Calculated properties

Crystal, Theory, Remark, Result
Pt3Sn(111) on SiO2(101) (α-cristobalite structure), r²SCAN+rVV10, -, interfacial distance 2.69 Å
Pnma CaZrO3(010) on Fm-3m Pd(100), r²SCAN+rVV10, this method missed its lab check, bulk static dielectric constant of the film material along the film normal 49.4; bulk-crystal electronic permittivity of the film material in the film's out-of-plane direction 4.23
AlGaAs (Al content 87.5%)/AlAsP (P content 12.5%) heterojunction grown on GaAs(110), HSE06 with spin–orbit coupling, -, conduction-band offset (AlAs₀.₈₇₅P₀.₁₂₅ minus Al₀.₈₇₅Ga₀.₁₂₅As) -0.108 eV; valence-band offset (Al₀.₈₇₅Ga₀.₁₂₅As minus AlAs₀.₈₇₅P₀.₁₂₅) 0.134 eV; calculated Eg(Al₀.₈₇₅Ga₀.₁₂₅As) 1.961 eV; calculated Eg(AlAs₀.₈₇₅P₀.₁₂₅) 1.987 eV
crystalline HfTa on amorphous ZrO2 with 7 O/nm² between them, r²SCAN, a learned potential made the glass, vacuum work function of the separated metal slab 3.992 eV; unrelaxed W_sep 3.422 J m-2